DFT results

V_Si near the interface of a pseudomorphic Si0.5Ge0.5 epilayer on Si(001), d = 2.0 Å into Si from interface 1, 4 bonded Si neighbours by HSE06 (remark: one site in one model) => smallest Si-Si interatomic distance across the vacant site (charge state 0) 2.90 Å